hybrid DFT (HSE06) predicts that a substitutional Y impurity at the Al site in Al₂MgO₄ spinel [Fd-3m] (remark: this charge state isn't settled) has a nearest-neighbor Y-O distance (charge state 0) of 2.17 angstrom and an off-center displacement of Y (charge state 0) of 0.00 angstrom.